HSE run on YNiGe2 in Cmcm, no. 63, relaxed using the r2SCAN functional, a the shortest axis and b the longest finished: ballistic conductance per unit area across the (111) plane = 0.541 ×10¹⁵ S/m²
rev-vdW-DF2 run on CH3C(CH)C(CH)CH3 adsorbed on Ru(10-11) finished: smallest bond length between C of the adsorbate and Ru of the surface = 2.04 Å, smallest bond length between H of the adsorbate and Ru of the surface = 2.01 Å, C–H bond length in the adsorbate = 1.15 Å, longest C–C bond in the adsorbed species = 1.50 Å
B2GP-PLYP-D3(BJ)//ωB97X-D3(BJ) run on gas-phase dissociative electron attachment e⁻ + ZnCl(OEt) → Zn(OEt) + Cl⁻ (remark: not checked against measurements) finished: 0 K thermochemical threshold energy = 0.91 eV
scalar-relativistic Hartree-Fock run on an isolated pair of neutral Ar and Kr atoms, lowest electronic state found, relative to the separate atoms (remark: the same calculation in r2SCAN missed its lab check on noble gases' repulsion below 80 eV) finished: two-body interaction energy at 1.8 Å separation = 12.82 eV, two-body interaction energy at 2 Å separation = 7.104 eV, two-body interaction energy at 2.2 Å separation = 3.856 eV, two-body interaction energy at 2.4 Å separation = 2.059 eV, two-body interaction energy at 2.6 Å separation = 1.085 eV, two-body interaction energy at 2.8 Å separation = 0.565 eV